Simulation summary

1. rock salt lead telluride (space group Fm-3m): GFN1-xTB (tight binding) longitudinal sound velocity v_l (polycrystalline) 4.198 km/s, aggregate shear-wave velocity V_S 2.320 km/s, Debye temperature (elastic) 247.2 K [observed: longitudinal speed of sound 2900 m/s (NaCl type), transverse speed of sound 1610 m/s (300 K, ultrasonic pulse-echo), Debye temperature 125 K (cubic, single crystal)]